In2O3 (Ia-3) doped with niobium to 4.8×10²⁰ cm⁻³ (1.56% of the indium sites), neutral dopants periodically arranged on sites of symmetry 2 with 6-fold oxygen coordination, undoped lattice constants from r2SCAN, SOC omitted by TASK on r2SCAN geometries (remark: not checked against measurements) => centroid of the second-lowest Nb d resonance in the conduction band, measured from the valence band maximum 4.72 eV, second-lowest Nb d resonant band minimum in the conduction band relative to the VBM 4.49 eV, top of the second-lowest Nb d level in the conduction band above the valence band edge 4.92 eV, occupation of the second-lowest Nb d level in the conduction band 0.0 %, localisation on Nb of the next-to-lowest Nb d level in the conduction band 41 %
α-Al2O3, pair made of an oxygen interstitial and an oxygen interstitial (O_i–O_i), q = +2, point group C1 by HSE06 at r2SCAN's lattice => length of the defect's shortest O-O bond 1.303 angstrom, bond length O–O, 2nd shortest at the defect 1.370 angstrom
monoclinic HfO2 (#14), pair made of an aluminum dopant on a hafnium site and an aluminum dopant on a hafnium site (Al_Hf–Al_Hf), charge -1, spin 1/2, about C1 symmetry, nucleus: Al with 6 O at 1.87 to 2.03 Å, part of the defect, 1.92 Å from the atom with the most spin by DD-PBE0 on HSE06 geometries (remark: this charge is never the stable one) => quadrupole coupling constant C_Q(²⁷Al) 3.55 MHz, integrated spin magnetization in the atom's Voronoi volume -0.007 electrons
(101) surface of α-cristobalite SiO2 with 4.9 Q³ silanols/nm², band of the O-H stretch of weakly hydrogen-bonded OH bonded to Si (one mode per cell) at the reacting site after the step O-H* + SiMe3(NC4H8) → O-SiMe2(NC4H8)* + CH4, cell area 1.6 nm² by r2SCAN+rVV10 (remark: the product may have lower forms) => average length of the bonds undergoing the stretching vibration 0.967 angstrom, Cartesian harmonic force constant k coupling the two atoms along their bond 47.4 eV/Å², H-bond length d(H···O) 2.30 angstrom
Ru (#194), foreign Co atom on the (0001) crystal face, unreconstructed stepped (01-19) surface, terraces averaging 10.5 Å in width between alternating A- and B-type steps, substitutional Co on an edge Ru site of the A-type step (close-packed, square microfacet), 1 Co per 8.1 Å of step length by r2SCAN+rVV10 on rescaled PBEsol geometries (remark: this functional magnetizes the slab; a lower electronic state may be missing) => Co site moment, m(Co) 2.0 Bohr magnetons
initially bare Mo(110), then modified (added S: 1.2 per nm²), recoil ejection of Mo from the surface, kick along the outward normal to the Mo atom, which has 10 Mo-Mo and 1 Mo-S bonds to the surface and lies 1.66 Å below the highest atom, 0.84 nm² cell at 0 K, one trajectory after a recoil of 7.748 eV by r2SCAN molecular dynamics => vertical rise Δz of Mo at 146.1 fs 3.55 angstrom, vertical rise Δz of Mo at 192.81 fs 4.04 angstrom, vertical rise Δz of Mo at 252.26 fs 4.52 angstrom
CH3CCHC(CH2)O(ads) → CH2CCHC(CH2)O(ads) + H(ads) on NiSi(010) (Ni/Si termination, b < a < c) by harmonic transition-state theory on optB88-vdW//rev-vdW-DF2 (remark: the same calculation in rev-vdW-DF2 missed its lab check on barriers) => log10 of the forward rate constant in s⁻¹ at 200 °C 3.5, log10 of the forward rate constant in s⁻¹ at 300 °C 5.1, log10 of the forward rate constant in s⁻¹ at 400 °C 6.2, log₁₀(k_−1/s⁻¹), reverse step, per site with θ = 1 for each reacting adsorbate, T = 300 °C 5.1
zinc-blende GaP (F-43m), Si on Ga's site next to Te on P's site, charge +1, spin 1/2, about C3v symmetry, nucleus: Ga with 4 P at 2.36 to 2.37 Å, 7.74 Å from the atom with the most spin, mean of 6 alike by r2SCAN on HSE06 geometries (remark: this charge is never the stable one) => integrated spin magnetization in the atom's Voronoi volume 0.003 electrons
CuCl(110), ligand transfer Cl* + HBr → Br* + HCl, which hands Br to a top Cu atom (originally bonded to 3 Cl), 1.60 nm² cell by RPBE//r2SCAN+rVV10 (remark: r2SCAN+rVV10 missed its lab check on barriers; a lower path may exist; the whole slab distorted, so it may not be the real surface) => E(TS) − E(adsorbed state) 0.28 eV, ΔE_TS (relative to the separated reactants) 0.45 eV, transition-state energy relative to the adsorbed products 0.52 eV, overall activation energy with desorption included, taken as the largest climb from any state to a later one 0.45 eV
a-Ta2O5 (4.7 OH/nm²), N atom (in C12H29N3Ta; bonded to 2 C and Ta; one of 2 alike) of the adsorbed product of the step O-H* + Ta(NtBu)(NEt2)3 → O-Ta(NtBu)(NEt2)2* + HNEt2, coverage 0.79 × 10¹⁴ cm⁻² by r2SCAN ΔSCF on r2SCAN+rVV10 geometries (remark: its lab check passed, but had no case like this; one small patch, and a learned potential made the glass; the surface is metastable, as it has a lower form; the product may have lower forms) => E_B(N 1s) (adsorbate-free surface E_vac = 0, calibrated to one experimental line) 401.77 eV
amorphous indium gallium oxide with an atomic In:Ga ratio of 2:1, O atom (bonded to 2 In and 1 Ga; to 3 In and 1 Ga without the defect; 3.94 Å from the defect) at interstitial H (charge -1; as a hydroxyl; nearest metals Ga at 2.5 Å, In at 2.7 Å, In at 2.8 Å, In at 3.0 Å and In at 3.1 Å) by r²SCAN (remark: not checked against measurements; a learned potential made the glass; it may ionize in a larger cell; metals trap two of the electrons, and in HSE06 such forms are almost never as stable as charge +1; includes a lasting rearrangement of the glass; without the cell's charged background, about 0.2 eV higher per unit of positive charge; with the core hole its sign may differ) => O 1s binding energy shift in the initial-state approximation, relative to the O mean in the pristine film -0.18 eV, defect-induced initial-state shift in the O 1s binding energy of the same atom -0.07 eV
zinc-blende AlP (#216), platinum dopant on an aluminum site (Pt_Al) by r2SCAN with HSE06 band edges => ZPL energy for hole capture by the -1 charge state 1.31 eV, Franck–Condon shift for hole capture at charge -1 0.16 eV, mean phonon energy of the q → q + 1 hole-capture transition with q = -1 44 meV, lower limit on the Huang–Rhys factor for hole capture by a center of charge -1 3.7, classical activation energy for non-radiative capture of a hole by the defect with charge -1 2.01 eV, emission FWHM at room temperature for hole capture in charge state -1 0.24 eV
a regular Si-Si bond with added H and F near the interface of SiO2 on Si(001) (model 2), 1.9 Å into the Si from interface 1 by HSE06 (remark: one site in one model; not checked against measurements) => H + F binding energy vs. free atoms, positive when bound, at fixed charge state 0 7.05 eV, binding energy (positive if bound) relative to a free H atom and a free F atom (Fermi level at the VBM of Si) 7.05 eV, binding energy (positive if bound) relative to a free H atom and a free F atom (Fermi level at mid-gap of Si) 7.05 eV, binding energy (positive if bound) relative to a free H atom and a free F atom (Fermi level at the CBM of Si) 7.05 eV
cassiterite (O2Sn), technetium dopant on a tin site (Tc_Sn), charge 0, spin 3/2, about D2h symmetry, nucleus: Tc with 6 O at 2.02 to 2.03 Å, part of the defect and with the most spin by PBEsol on HSE06 geometries (remark: transition-metal guests' couplings missed their lab check; the orbital term is left out, and may be large) => ⁹⁹Tc Fermi contact coupling -216 MHz, ⁹⁹Tc dipolar hyperfine constant b (A∥ = a + 2b) -6.34 MHz
AlN(0001) (0.75 ML NH2 and 0.25 ML NH3 filling the Al top sites) + 6.0 HCl adsorbed per nm², removal of one surface atom as AlCl3(g), 1.00 nm² surface cell by RPBE//r2SCAN+rVV10 (remark: not checked against measurements; an upper bound; the polar slab has an unscreened field) => E_rem, lowest value among the sites found, any ligands sourced from the surface 4.12 eV
short-circuited Rh/o-Hf0.5Zr0.5O2/Rh heterostructure (polar Pca2_1 phase, all layers (111)-oriented), 6 cation planes thick, ordered alloy, fcc Rh strained to fit the film, abrupt single-domain model, polarization counted from cubic fluorite, with 1/2 O removed and 1/2 F added for each outermost cation at its top interface, polarized toward the top interface by r2SCAN+rVV10 (remark: not checked against measurements) => out-of-plane polarization P_z of the film's central structure, evaluated at zero field with cubic fluorite as the reference 31.9 μC/cm², electric displacement field at the center of the film 31.8 μC/cm², mid-film ε_⊥ (vs. bulk clamped to the film's in-plane lattice) 0.0 %, mean cation–anion relative polar displacement along the plane normal in the bulk 0.17 angstrom
dissociation of adsorbed NiN into adsorbed Ni and N on Al-terminated Ni2Al3(10-11) by harmonic transition-state theory on optB88-vdW//rev-vdW-DF2 (remark: the same calculation in rev-vdW-DF2 missed its lab check on barriers; the saddle has no imaginary mode on a rigid slab; the saddle is mainly another motion than the bond's breaking) => log10 of the forward rate constant in s⁻¹ at 200 °C 12.4, log10 of the forward rate constant in s⁻¹ at 300 °C 12.4, log10 of the forward rate constant in s⁻¹ at 400 °C 12.4, log₁₀(k_−1/s⁻¹), reverse step, per site with θ = 1 for each reacting adsorbate, T = 300 °C -2.6
monoclinic O2Zr, interstitial nitrogen (N_i), total spin moment of 1 μB in the +4 charge state and 0 μB in the +3 charge state, with a metastable structure in the +4 charge state by HISS + one-dimensional multiphonon theory with HSE06 coupling (remark: one charge is never the lowest (negative U); the host also self-traps holes; the repulsion is overstated; such values missed their lab check badly, and real capture can be far faster) => hole capture cross section by direct multiphonon emission at room temperature for the defect in charge state +3 2.5e-22 cm²
polar orthorhombic (Pca21) ZrO2 with Er on 6.25% of the cation sites and compensating vacancies on 1.56% of the O sites, 0% biaxially strained (111) film, disorder represented by a single Zr30Er2O63 SQS, concerted polarization flip via Pbcm as the oxygens pass between cations from one side of their plane to the other by r²SCAN (remark: the same calculation in r2SCAN+rVV10 missed its lab check; real films switch at far lower fields) => ideal coercive field from the steepest point of the switching energy profile, forward 16.5 MV/cm, backward-switching intrinsic E_c, from the steepest gradient of the energy–polarization path 15.3 MV/cm
(2×1) reconstruction of clean Ge(001), band of the scissor of BH2 bonded to two Ge (one mode per cell) at the reacting site after the step BH3(g) → BH2* + H* (at the two atoms of one dimer (bare Ge and bare Ge)), cell area 2.6 nm² by PBEsol (remark: not checked against measurements; other bonds also changed, which the equation doesn't show; the product may have lower forms) => per-cell infrared absorption intensity for light polarized normal to the surface 5.7 km/mol
Si3H8 on the Si-terminated CoSi2(111) surface bearing 0.7 1,4-diisopropyl-1,4-diazabutadiene ligands per nm², 1.49 nm² cell, iPr-dad: 1,4-diisopropyl-1,4-diazabutadiene by RPBE//rev-vdW-DF2 (remark: the same calculation in rev-vdW-DF2 missed its lab check on clean surfaces; the clean surface's cell may differ in width) => coverage-induced change in adsorption energy from the clean surface (positive if weaker) 0.02 eV
Si(100)-(2×1), with one Br on each dimer atom, after replacing 3.4 Br per nm² by F, reaction Br(surface) + 1/2 F2(g) → F(surface) + 1/2 Br2(g), 1.18 nm² cell by HSE06//r2SCAN+rVV10 (remark: r2SCAN+rVV10 missed its lab check on metals) => average reaction energy from zero to this coverage -2.57 eV
InGaZnO4 quenched into the amorphous state at 3 K ps⁻¹, Zn atom (neighbours O at 1.96, 2.00, 2.06 and 2.22 Å; H at 1.74 Å; nearest metal In at 2.86 Å; 1.74 Å from the defect) at an O vacancy with one H 2.4 Å away (charge -1; as H on metal; the missing O was bonded to 2 Ga and 1 Zn; the metals nearest to the vacant site are Zn at 1.4 Å, Ga at 1.4 Å, Ga at 2.0 Å, Zn at 3.4 Å and Zn at 3.7 Å) by r2SCAN ΔSCF (remark: not checked against measurements; a learned potential made the glass; it may ionize in a larger cell; metals trap two of the electrons, and in HSE06 such forms are almost never as stable as charge +1; without the cell's charged background, about 0.2 eV higher per unit of positive charge) => E_B(Zn 2p) − ⟨E_B(Zn 2p, defect-free film)⟩ -0.43 eV
MoSi2 (#139), oxygen trapped by the molybdenum vacancy, O coordinated by 3 Si by RPBE on rescaled r2SCAN geometries (remark: not checked against measurements) => ZPE-uncorrected E_bind(O_i–vacancy) with attraction taken as positive 3.09 eV, trapping energy of interstitial oxygen at the vacancy (positive if trapping is favourable, including r2SCAN zero-point energy) 3.11 eV
bilayer of GaSe-type GaInS2 (S-Ga-In-S from the bottom) on SnS2 in AbC BaaB stacking, stacking sequence read from the bottom up, capital letters denote anions, lattice-matched by strain by r2SCAN+rVV10 (remark: not checked against measurements) => VBM relative to the vacuum level above (at 0.28 of the way from Γ to K) -6.809 eV, VBM weight on layer 1 from the bottom 8 %, VBM weight on layer 2 from the bottom 92 %, conduction band edge at M with respect to the vacuum level above the slab -5.673 eV, layer 1 contribution to the CBM (layers counted from the bottom) 99 %, layer 2 contribution to the CBM (layers counted from the bottom) 1 %
combined HF and H3O⁺ cleavage of the Si-O bond of Si(CH2CH2CF3)(CH3)2-OSiH3, a cluster model of a silylated oxide or low-k film, in water, with 3 extra waters treated explicitly, 1 mol L⁻¹ preassembled etchant, direct pathway involving no adduct by B3LYP-D4/C-PCM (remark: this method missed its lab check) => Gibbs free energy at 25 °C of the upper point relative to the lower point (points taken from the ωB97M-V barrier) 93.7 kJ/mol
HfO4Zr (#7), pair made of a lanthanum dopant on a zirconium site and a tantalum dopant on a hafnium site (La_Zr–Ta_Hf), polar orthorhombic phase, Hf and Zr in alternate (001) planes, charge -1, spin 1/2, about C1 symmetry, nucleus: Zr with 7 O at 2.04 to 2.26 Å, 3.45 Å from the atom with the most spin by HSE06 (remark: not checked against measurements) => ⁹¹Zr quadrupole coupling constant C_Q -13.1 MHz, EFG asymmetry parameter η 0.76
beta-N4Si3, niobium dopant on a silicon site (Nb_Si), charge 0, spin 1/2, about Cs symmetry, nucleus: Si with 4 N at 1.70 to 1.73 Å, 3.2 Å from the atom with the most spin by PBEsol on HSE06 geometries => integrated spin magnetization in the atom's Voronoi volume 0.008 electrons
N2OSi2 (#36), antimony dopant on a silicon site (Sb_Si), total spin moment of 1 μB in the -2 charge state and 0 μB in the -3 charge state, with a metastable structure in the -3 charge state by r2SCAN + one-dimensional multiphonon theory with HSE06 coupling (remark: one charge is never the lowest (negative U); the same atoms are lower as another defect; the repulsion is overstated; depends on where the coupling is taken; such values missed their lab check badly, and real capture can be far faster) => direct MPE electron capture cross section at room temperature (initial charge -2) 5.4e-22 cm²
bare θ-TaN(0001), ending in Ta, surface Ta atom (bonded to 3 N, and to 2 C, O and Mo of the adsorbate; level with the adsorbate-free surface's top heavy atom) beside reacted Mo(CO)6 (split into C5MoO5 (on Ta) and CO (on Ta)), coverage 1.12 per nm² by RPBE ΔSCF on r2SCAN+rVV10 geometries (remark: its lab check passed, but had no case like this; the surface is metastable, as it has a lower form; its calibration, in a metal, may not carry over; other products may be lower) => Ta 4f7/2 binding energy (referenced to the Fermi level, calibrated to one measured line) 23.22 eV
amorphous gallium zinc oxide with an atomic Ga:Zn ratio of 2:1, O atom (neighbours Ga at 1.84 Å (which has 4 O), Ga at 1.90 Å (4 O), Ga at 1.90 Å (5 O)), undefected host, quenched structure no. 7, broadening width 1 eV, energies corrected to reproduce the experimental peak in ZnO by r2SCAN with a full core hole (remark: not checked against measurements; a learned potential made the glass) => O K-edge XANES peak height (absolute cross section, peak 1 of 4) 1.08 Mb, σ_abs at O K-edge peak 2 of 4 1.00 Mb, O K-edge XAS peak height (absolute cross section, 3rd of 4 peaks) 0.68 Mb, σ_peak (O K-edge, peak 4 of 4) 0.52 Mb
CSi (#216), C-site S at the 30° Si-core Shockley partial, Burgers vector 1/6⟨112⟩, line along ⟨110⟩, glide plane (111), core structure: glide set, with its core atoms paired along the line, one defect per 12.3 Å of line by HSE06 on r2SCAN geometries (remark: the same calculation in r2SCAN missed its lab check in Si) => segregation energy to the dislocation for charge state +2, sign chosen so that positive means attraction 0.79 eV